DFT results

At the DFT-r2SCAN level, ZnHf₂ScN in #123 shows a states at the Fermi level of 0.41 per eV per atom.

At the DFT-r2SCAN level, Ni₃Fe₃B₂ in #4 shows a states at the Fermi level of 0.56 per eV per atom.

According to DFT-r2SCAN, molybdenum phosphide in #109 has a states at the Fermi level of 0.59 per eV per atom.

According to DFT-r2SCAN, Mg2HfZr3N6 in C2/m has a states at the Fermi level of 0.23 per eV per atom.

At the DFT-r2SCAN level, PdMoNbTi in #99 shows a states at the Fermi level of 0.77 per eV per atom.

According to DFT-r2SCAN, AuCuSe₄ in #13 has a states at the Fermi level of 0.018 per eV per atom.

At the DFT-r2SCAN level, In₃PtPu₃Ge₂ in #189 shows a states at the Fermi level of 0.79 per eV per atom.

At the DFT-r2SCAN level, Nb3CS3 in P21/m shows a states at the Fermi level of 0.30 per eV per atom.

According to r2SCAN+rVV10, Bi4Sb3Te in Pm has a states at the Fermi level of 0.51 per eV per atom.

At the DFT-r2SCAN level, Tl₅Tb₃ in #63 shows a states at the Fermi level of 0.48 per eV per atom.

According to DFT-r2SCAN, BaRhSi3 in I4mm has a states at the Fermi level of 0.35 per eV per atom.

At the DFT-r2SCAN level, RhPd2Be3 in P4/mmm shows a states at the Fermi level of 0.13 per eV per atom.